Calculated properties

* monoclinic Hf3RhCo4Ir4 (P2/m, no. 10): HSE calculated band gap 0.00 eV
* tetragonal Ba2Au3Al4As (P-4m2, no. 115): GGA-PBEsol (remark: without LO-TO splitting) top zone-centre optical mode 269 cm-1